Calculated properties

orthorhombic intermetallic Y₆ZnIn₅ (Cmmm) / r²SCAN / field gradient Vzz (Zn): 0.20 ×10²¹ V/m² / field gradient's asymmetry (Zn): 0.92 / quadrupole coupling size (Zn): 0.596 MHz / highest NQR line (Zn): 0.160 MHz
Cr2N (I41/amd) / r²SCAN / interband ε2 (3 eV): 11 / interband ε2 (5 eV): 7.9